{"compound": "P on Si's site with added H near the interface of HfO2/SiO2 on Si0.75Ge0.25(001) strained to Si", "system": "3.1 Å into the Si0.75Ge0.25 from interface 1, its upper (001) face against SiO2", "method": "HSE06", "remark": "one site in one model; a metastable level; the passivant doesn't stay bonded at the defect; its depth differs with its charge; this method missed its lab check", "thermodynamic charge-state transition energy (+2/+1) from the valence band top of Si0.75Ge0.25 [eV]": 0.15}
{"compound": "Ge vacancy near the interface of pseudomorphic Si0.75Ge0.25 on Si(001)", "system": "7.6 Å from interface 1 on the Si0.75Ge0.25 side, at a site with 2 Ge and 2 Si nearest neighbours", "method": "TASK", "remark": "one site in one model; a nearby site is lower; a lower state of another sort isn't counted; the same calculation in HSE06 missed its lab check", "thermodynamic charge-state transition energy (-1/-2) from the valence band top of Si0.75Ge0.25 [eV]": 0.34}
{"compound": "H interstitial at the SiO2/Si0.75Ge0.25(110) interface (Si0.75Ge0.25 strained to Si)", "system": "0.1 Å into the Si0.75Ge0.25 from interface 2, bonded to 1 O at charge +1, bonded to 1 Si at charge -1", "method": "TASK", "remark": "one site in one model; a metastable level in HSE06; the same calculation in HSE06 missed its lab check", "thermodynamic charge-state transition energy (0/-1) from the valence band top of Si0.75Ge0.25 [eV]": 0.12}